When F at the O position in theta-Al2O3 [C2/m, No. 12] (charge 0, spin 1/2, on the O site with 3 Al at a mean 1.79 Å, about Cs symmetry, nucleus: Al with 6 O at 1.87 to 2.00 Å, 3.35 Å from the atom with the most spin, mean of 2 alike) is calculated with r2SCAN on HSE06 geometries (remark: this charge is never the stable one), the ²⁷Al CQ is -2.72 MHz and the integrated spin magnetization in the atom's Voronoi volume is 0.005 electrons.
When an O atom (bonded to 3 In and 1 Zn; 3.90 Å from the defect) at interstitial H (charge -1; as a hydroxyl; nearest metals Ga at 2.5 Å, Zn at 2.7 Å, In at 2.8 Å, Ga at 3.4 Å and Zn at 3.6 Å) in a-InGaZnO (In:Ga:Zn = 1:1:4) is calculated with HSE06 on r2SCAN geometries (remark: such values missed their lab check; a learned potential made the glass; metals trap two of the electrons, and in HSE06 such forms are almost never as stable as charge +1; includes a lasting rearrangement of the glass), the ¹⁷O quadrupolar coupling constant C_Q is 2.53 MHz.
We ran HSE06 ΔSCF on r2SCAN geometries on a Zn atom (neighbours O at 1.89, 1.92, 2.00 and 2.05 Å; nearest metal Ga at 2.99 Å) in a-InGaZnO4 (low density, 4.75 g/cc) (defect-free, quenched sample 5) (remark: not checked against measurements; a learned potential made the glass) and found that its EB(Zn 2p) − ⟨EB(Zn 2p, defect-free film)⟩ is -0.20 eV.
When Cu in place of one Ni atom 0.5 Å below the Ni/Si-terminated NiSi(111) surface (axes b < a < c) is calculated with RPBE on rescaled rev-vdW-DF2 geometries (remark: the same calculation in rev-vdW-DF2 missed its lab check on pure metals), the reaction energy for substituting Cu for Ni, consuming solid Cu and forming ferromagnetic solid Ni is 0.70 eV and the solute segregation energy (zero at the corresponding site 4.0 Å deep, negative where this site is more stable) is -0.52 eV.
We ran transition-state theory on HSE06-D3(BJ)//r2SCAN+rVV10 on tricarbonyl(trimethylenemethane)ruthenium adsorbed on a full inhibitor layer of 2,2,6,6-tetramethyl-3,5-heptanedione (enol) (bound by Hthd + NH2* → C11H19O2* + NH3; 1.7 per nm²), less one molecule per cell, on amorphous Si3N4 surface with 4.3 NH2 nm⁻² and 4.3 NH nm⁻² (1.16 nm² cell, gas at 10 Pa) (remark: not checked against measurements; one patch of a glass that a learned potential made; the reference layer relaxed to a lower form; the slab has a lower form; with estimated vibrations) and found that its log10 of the fractional coverage of physisorbed or chemisorbed intact molecules in equilibrium with the gas at 250 °C, not counting reactions is -6.9.
We ran LDA on wurtzite-type AlN with lanthanum substituted on 33.3% of the cation sites ((0001) film at +3% biaxial strain, one quasi-random Al32La16N48 cell) (remark: not checked against measurements) and found that its open-circuit longitudinal sound velocity along the c axis is 6.94 km s⁻¹.
We ran r2SCAN on HSE06 geometries on a vacant Ge site in zinc blende Si0.5Ge0.5 (an ordered alloy, charge -3, spin 1/2, about C2v symmetry, nucleus: Ge with 4 Si at 2.41 to 2.46 Å, 4.35 Å from the atom with the most spin, mean of 4 alike) (remark: a lower, rearranged state exists; the state is in doubt) and found that its integrated spin magnetization in the atom's Voronoi volume is 0.013 electrons.
When indium at the coincidence-lattice interface of molybdenum (110) with the aluminum-terminated (0001) face of α-phase Al2O3 (substituting for Mo 1.5 Å from the interface plane, one solute atom per 0.77 nm², matched at 11:4 surface cells, rotated by 7.1°, Al2O3 strained by 2.4% and -3.9%) is calculated with r²SCAN (remark: not checked against measurements; an idealized interface, with no sites tried inside the Al2O3; the cell's two interfaces act on each other across the thin layer), the E_seg relative to a substitutional site in bulk Mo (negative if bound) is -0.67 eV.
When Br* on Si-terminated NbSi2(10-12) (* = surface-bound atom) is calculated with detailed balance with unit sticking on optB88-vdW//rev-vdW-DF2 (remark: the same calculation in rev-vdW-DF2 missed its lab check on binding energies), the log10(k_des/s⁻¹) at 200 °C is -19.7, the log10(k_des/s⁻¹) at 300 °C is -13.8 and the log10(k_des/s⁻¹) at 400 °C is -9.6.
We ran scalar-relativistic CCSD(T) on a free pair of neutral beryllium and magnesium atoms (lowest electronic state found, relative to the separate atoms) (remark: not checked against measurements; less sure, as one determinant describes the pair poorly) and found that its interatomic potential energy U(r) at r = 0.8 Å is 41.26 eV, its interatomic potential energy U(r) at r = 0.9 Å is 28.68 eV, its interatomic potential energy U(r) at r = 1 Å is 21.03 eV, its interatomic potential energy U(r) at r = 1.1 Å is 16.06 eV, its interatomic potential energy U(r) at r = 1.2 Å is 12.58 eV and its interatomic potential energy U(r) at r = 1.3 Å is 9.987 eV.
When the reaction MoO(C2H5)F3* → MoOF3* + C2H5* on Mo(110) is calculated with harmonic transition-state theory on optB88-vdW//rev-vdW-DF2 (remark: the same calculation in rev-vdW-DF2 missed its lab check on barriers), the base-10 logarithm of the forward reaction rate constant in s⁻¹ at 200 °C is 8.3, the base-10 logarithm of the forward reaction rate constant in s⁻¹ at 300 °C is 9.2, the base-10 logarithm of the forward reaction rate constant in s⁻¹ at 400 °C is 9.8 and the lg(k_rev/s⁻¹) at 300 °C, site-normalised, unit coverages is 3.9.
We ran r²SCAN on an O atom (bonded to 2 Ga and 1 Zn; to 3 Ga without the defect; 3.82 Å from the defect) at interstitial H (charge -1; as a hydroxyl; nearest metals Ga at 2.3 Å, Zn at 2.4 Å, Ga at 2.7 Å, Ga at 2.8 Å and Zn at 2.9 Å) in gallium zinc oxide (amorphous, 1 Ga per 2 Zn) (remark: such values missed their lab check; a learned potential made the glass; metals trap two of the electrons, and in HSE06 such forms are almost never as stable as charge +1) and found that its ¹⁷O quadrupolar coupling constant C_Q is 6.24 MHz and its EFG tensor asymmetry is 0.60.
We ran ωB97M-V/SMD//B3LYP-D4 on the aqueous oxidation of the Ge-Si bond of GeH(SiH3)2-SiH3 (a cluster model of SiGe) by HO2⁻ (3 further explicit waters, etchant at 1 mol/L, multistep oxidation) (remark: this method missed its lab check; no saddle was found, so a constrained structure stands in for it) and found that its electronic energy of TS2 (Ge-Si bond cleavage) relative to the separated reactants is -39.1 kJ/mol.
When MgO is calculated with r2SCAN + Boltzmann transport (3- and 4-phonon and isotope scattering) (remark: not checked against measurements), the lattice thermal conductivity (T = 300 K, boundary mean free path Λb = 20 nm) is 19.7 W/m-K, the lattice thermal conductivity (T = 300 K, boundary mean free path Λb = 100 nm) is 32.9 W/m-K and the lattice thermal conductivity (T = 300 K, boundary mean free path Λb = 1000 nm) is 45.0 W/m-K.
When Cr substituting for Zr at the I2 intrinsic stacking fault on (0001) in Zr [P6_3/mmc, No. 194] is calculated with r²SCAN (remark: not checked against measurements), the ΔE_seg (site adjacent to the fault plane, nearest position, negative = segregation favored) is -0.034 eV and the ΔE_seg (most favorable site near the fault, negative = segregation favored) is -0.152 eV.
We ran HSE06 on a Si DB backed by three O atoms near the Si(001)/SiO2 interface (3.1 Å into the amorphous SiO2 from interface 1) (remark: one site in one model; one charge is only metastable; this method missed its lab check) and found that its ε(0/-1) − E_VBM, Si is 1.52 eV, its CTL (0/-1) depth below the Si CBM is -0.39 eV, its 0/-1 CTL referenced to the VBM of amorphous SiO2 is 5.17 eV and its Ec − E(0/-1), amorphous SiO2 is 2.30 eV.
We ran r²SCAN on an In atom (neighbours O at 2.10, 2.15, 2.17, 2.20, 2.21 and 2.21 Å; nearest metal Zn at 2.93 Å; 4.2 Å from the defect) at interstitial H (charge 0; as H on metal; nearest metals Zn at 1.7 Å, In at 2.6 Å, In at 2.7 Å, Zn at 3.0 Å and Ga at 3.0 Å) in a-InGaZnO (In:Ga:Zn = 3:1:2) (remark: a learned potential made the glass; the structure isn't a minimum in HSE06; this form is never the stable one in HSE06) and found that its s-like net spin within the atom's PAW radius is 0.001 electrons, its p-orbital spin population in the atom's PAW sphere is 0.002 electrons and its d-orbital spin population in the atom's PAW sphere is 0.002 electrons.
We ran RPBE + Boltzmann transport on ZrP [Fm-3m] (remark: the same calculation in r2SCAN missed its lab check; the mean free path is too short for Boltzmann transport to be reliable) and found that its electron mean free path at 295 K, ρλ/ρph is 3.29 nm and its λe (current-weighted, T = 295 K) is 3.48 nm.
When Be and Zr co-doped wurtzite AlN (12.5% and 12.5% of cation sites, respectively) (stress-free, one quasi-random Al36Be6Zr6N48 cell) is calculated with LDA (remark: linear only in small fields), the ε⊥^S (static, E ⊥ c) is 10.04 and the εzz (static, z ∥ c) at constant strain is 15.53.
We ran RPBE//r2SCAN+rVV10 on the reaction CH3* + H* → CH4(g) (recombinative desorption) at two neighbouring top atoms (N-CH3 and N-H) on GaN(000-1) with H background coverage around the reaction site (H on three top atoms in four, 1.05 nm² cell) (remark: not checked against measurements; its electronic state is in doubt) and found that its reaction energy, final state = products on the surface before desorption is 3.25 eV and its E_des (product) is -0.09 eV.
We ran r2SCAN ΔSCF on HSE06 geometries on an O atom (bonded to 2 Si at 1.61 to 1.62 Å with an angle of 146°; 2.5 Å into the amorphous SiO2 from the Si/SiO2 interface at the channel's upper face) in a stack of ZrO2/SiO2/Si(001) (remark: atoms' shifts narrowly missed their lab check; one small model of the interface) and found that its O 1s binding energy shift with respect to the average peak position within the amorphous SiO2 on the upper surface of the channel is -0.01 eV.
We ran r²SCAN on N on O's site in alpha-quartz SiO2 [P3221] (charge -1, C1 symmetry, atom: the defect's N, with 2 Si as neighbours) and found that its Si–N–Si valence angle is 135 degrees.
We ran rev-vdW-DF2 on r2SCAN+rVV10 geometries on one He atom in amorphous-phase ZrSiO4 (at one cell's lowest site, centred 2.86 Å from the nearest atom of the undisturbed glass, closest contact He to O 2.87 Å) (remark: not checked against measurements; a learned potential made the glass) and found that its incorporation energy relative to the isolated gas species (negative if bound) is -0.04 eV.
When cubic zinc-blende Al0.75Sc0.25N with 8.33% of the cations substituted by Ga (stress-free, one quasi-random Al32Sc12Ga4N48 cell) is calculated with r²SCAN, the lattice parameter a is 4.506 Å.